First-principles data

[r2SCAN+D4] monoclinic Ti₂NbCl₃ [C2/m]: exfoliation energy = 12.9 meV/Å², exfoliation energy without the dispersion term = 3.1 meV/Å²
[r²SCAN] Sm2HfN3 [C2/c]: energy of formation = -1.80 eV/atom